DFT results

Sr2ZrPbO6 (P4/mmm) / DFT (r2SCAN) (remark: doubtful: it includes the strain energy of another functional's geometry) / formation energy -2.7 eV/atom